DFT results

At the r²SCAN+SOC level, GeV₂C₂Sn (space group P3m1) shows a magnetization M of 0.61 μB per atom.

At the DFT (PBEsol) level, CoPdCu₂N (space group P4/mmm) ((001) biaxial strain, ε = -3%) shows a magnetization M of 0.30 μB per atom.

According to r²SCAN+rVV10, MnNi5 (space group Cmmm) has a magnetization M of 1.17 μB per atom.

According to hybrid DFT (HSE06), corundum-type V2O3 (space group R-3c) (-1.2% biaxial strain in the (10-10) plane) has a magnetization M of 0.80 μB per atom.